Calculated properties

Calculations on a Zn atom (bonded to 4 O; 2.62 Å from the defect) at interstitial H (charge -1; as H on metal; nearest metals Ga at 1.6 Å, In at 2.5 Å, In at 2.5 Å, Zn at 2.6 Å and Ga at 2.6 Å) in low-density a-InGaZnO4 model with ρ = 5.53 g·cm⁻³ with HSE06 on r2SCAN geometries (remark: such values missed their lab check; a learned potential made the glass; usually not the lowest form at this charge) yield a ⁶⁷Zn NMR quadrupolar coupling parameter C_Q of 36.6 MHz.